DFT results

- ScRhInAl4 (space group P4/mmm): hybrid DFT (HSE06) (remark: without LO-TO splitting) highest Γ-point phonon frequency 372 cm⁻¹
- Cd4Co (space group Ibam, #72): PET-OMat-S (machine-learned potential) (remark: without LO-TO splitting) highest Γ-point phonon frequency 222 cm⁻¹
- TiSiO4 (space group I-4m2): MACE-MPA-0 (machine-learned potential) (remark: without LO-TO splitting) highest Γ-point phonon frequency 775 cm⁻¹
- SrTaO3 (space group I4/mcm, #140): SevenNet-0 (machine-learned potential) (remark: without LO-TO splitting) highest Γ-point phonon frequency 769 cm⁻¹
- HfPt2S2Se4 (space group Cm, #8): PET-OMat-S+D3(BJ) (machine-learned potential) (remark: without LO-TO splitting) highest Γ-point phonon frequency 334 cm⁻¹
- ZrIr2Pd (space group P4/mmm): PET-OMAD-S (machine-learned potential) (remark: without LO-TO splitting) highest Γ-point phonon frequency 214 cm⁻¹
- Pb2OPo (space group P4/nmm, #129): DFT-PBEsol (remark: without LO-TO splitting) highest Γ-point phonon frequency 363 cm⁻¹
- TaMo2 (space group Fd-3m, #227): PET-OMat-S (machine-learned potential) (remark: without LO-TO splitting) highest Γ-point phonon frequency 357 cm⁻¹
- LaOsSbO6 (space group P312): optPBE-vdW (remark: without LO-TO splitting) highest Γ-point phonon frequency 663 cm⁻¹
- LuGaSn2 (space group P4/nmm): PET-OMAD-S (machine-learned potential) (remark: without LO-TO splitting) highest Γ-point phonon frequency 159 cm⁻¹
- HfPt6Al (space group Amm2, #38): MACE-MPA-0 (machine-learned potential) (remark: without LO-TO splitting) highest Γ-point phonon frequency 227 cm⁻¹
- Ta2CoCuAl4 (space group R-3m): SevenNet-0 (machine-learned potential) (remark: without LO-TO splitting) highest Γ-point phonon frequency 375 cm⁻¹